formula & space group & system & experimental value & method & remark & result \\
\hline
orthorhombic Y$_{4}$As$_{3}$S & Cmmm & - & - & DFT-HSE06 & - & density of states within about 0.4 eV of the Fermi energy 0.196 states/eV per atom; frequency of the highest optical mode at Γ in the computed cell 241.0 cm⁻¹ \\
orthorhombic Zr$_{3}$Mo & Cmmm & - & - & PET-OMAD-S (machine-learned potential) & - & E$_{form}$ 0.03 eV/atom \\
rhombohedral Pd$_{5}$Sn & R32 & - & - & PET-OMat-S (machine-learned potential) & - & volume 16.1 Å³ per atom \\
trigonal BaMg$_{2}$N$_{2}$ & P$\bar{3}$m1 & - & - & DFT-HSE06 & - & computed band gap E$_{g}$ 1.95 eV \\
cubic CsRb$_{2}$As & Fm$\bar{3}$m & - & - & DFT-HSE06 & - & ρ 3.938 g/cm3; average nearest-neighbor distance ⟨d$_{NN}$⟩ 3.729 Å; lattice parameter a 8.612 Å; average distance from the Rb site to its 8 nearest neighbors 3.729 Å \\
hexagonal Zr$_{2}$Ag$_{2}$GaAl & P$\bar{6}$m2 & - & - & DFT-PBEsol & - & compression modulus 119 GPa \\
A-type Y$_{2}$O$_{3}$ & P$\bar{3}$m1 & at 8 GPa & Y2O3 (Ia-3) at ambient pressure: band gap = 5.6 eV (approximate) & DFT-PBEsol & - & computed minimum vertical band gap 4.715 eV \\
orthorhombic Ti$_{2}$C & Cmcm & - & - & DFT (LDA) & - & volume 12.5 Å³ per atom \\
TiNiCo4 & F-43m & - & - & PBEsol+DMFT & - & largest long-lived d-shell local moment in the paramagnetic state 0.561 μB; highest instantaneous on-site magnetic moment of the d electrons 1.619 μB; mass enhancement m*/m 2.003 \\
cubic Ta$_{3}$Pd & Pm$\bar{3}$n & - & - & optPBE-vdW & - & density of states within about 0.2 eV of the Fermi energy 1.071 states/eV per atom; Hill-averaged shear modulus G$_{H}$ 83.94 GPa; aggregate Young's modulus Y (VRH) 221.5 GPa; elastic constant C$_{11}$ 396.6 GPa; elastic constant C$_{12}$ 108.0 GPa; elastic constant C$_{44}$ 57.48 GPa \\
trigonal AgAsSe & P$\bar{3}$m1 & - & - & PET-MAD-S 1.6 (machine-learned potential) & - & frequency of the lowest Γ-point optical mode (negative values denote imaginary frequencies) 31.73 cm⁻¹ \\
CdZn5Se2Te4 & P3m1 & - & - & DFT (LDA) & - & electron band mass 0.09 m₀ \\
6H-SiC & P63mc & - & static permittivity = 9.7 (6H, 298 K) & DFT-PBEsol & - & static relative permittivity 10.6 \\
NaCl-type InAs & - & -2% biaxial strain in the (001) plane & unstrained InAs (zincblende, F-43m): band gap = 0.35 eV (298 K, direct) & HISS & - & computed band gap E$_{g}$ 0.00 eV \\
half-Heusler HfIrBi & F$\bar{4}$3m & - & - & DFT-r2SCAN & without LO-TO splitting & highest optical phonon frequency at Γ 158 cm⁻¹ \\
monoclinic ordered Cs$_{0.4}$Na$_{0.6}$H & C2/m & - & - & DFT-PBEsol & - & compression modulus 16 GPa \\
CaCu2Ge2 & I4/mmm & - & - & SevenNet-l3i5 (machine-learned potential) & - & E$_{form}$ -0.38 eV/atom \\
tetragonal BaPtSi$_{3}$ & I4mm & - & - & DFT-r2SCAN & without LO-TO splitting & highest optical phonon frequency at Γ 335 cm⁻¹ \\
tetragonal ZnAg$_{5}$ & P4/mmm & - & - & DFT-r2SCAN & - & ρ 10.02 g/cm3; average nearest-neighbor distance ⟨d$_{NN}$⟩ 2.821 Å; lattice parameter a 2.911 Å; lattice constant c 11.84 Å; average distance from the Zn site to its 12 nearest neighbors 2.800 Å \\
orthorhombic BeCdSeTe & I2$_{1}$2$_{1}$2$_{1}$ & - & - & optPBE-vdW & - & E$_{form}$ -0.53 eV/atom \\
orthorhombic Ca$_{2}$Co$_{2}$BSi & Immm & -2% biaxial strain in the (100) plane & - & DFT-HSE06 & doubtful & elastic strain energy 7.665 meV/atom \\
cubic Ta$_{6}$PtSn & Pm$\bar{3}$ & - & - & DFT-HSE06 & doubtful: it includes the strain energy of another functional's geometry & E$_{form}$ -0.26 eV/atom \\
monoclinic LiC$_{2}$S$_{2}$ & C2/m & - & - & vdW-DF3-opt1 & - & volume 17.5 Å³ per atom \\
Li2CdSiSe3Te & Cm & - & - & DFT-r2SCAN & - & E$_{form}$ -0.87 eV/atom \\
orthorhombic W$_{2}$Co$_{3}$Al & Cmmm & -3.6% biaxial strain in the (001) plane, other dimensions held & - & EAM (force field) & without LO-TO splitting & highest optical phonon frequency at Γ 354 cm⁻¹ \\
tetragonal TaSi & I4$_{1}$/amd & on the lattice of TaAl & - & optB86b-vdW & - & computed band gap E$_{g}$ 0.00 eV \\
orthorhombic InGa$_{2}$PAs$_{2}$ & Imm2 & - & - & AM05 & doubtful: it includes the strain energy of another functional's geometry & E$_{form}$ -0.29 eV/atom \\
In4Bi & P-3m1 & +1.6% uniaxial strain along [1-100] & - & DFT-HSE06 & - & computed band gap E$_{g}$ 0.00 eV \\
CaRu2P2 & Fmmm & - & - & DFT-HSE06 & - & volume 15.9 Å³ per atom \\
BaMgCu2 & R-3m & - & - & BEEF-vdW & - & E$_{form}$ -0.11 eV/atom \\
tetragonal Nb$_{10}$FeCo & I4/mmm & - & - & BLYP & - & density of states within about 0.4 eV of the Fermi energy 1.115 states/eV per atom; spin polarisation near the Fermi level 4.06 %; largest local spin magnetic moment μ$_{spin}$ 1.026 μB \\
tetragonal LuRu$_{2}$Ga$_{2}$B & P4/mmm & - & - & DFT-PBEsol & - & electron-phonon resistivity at 300 K 30.7 μΩ cm \\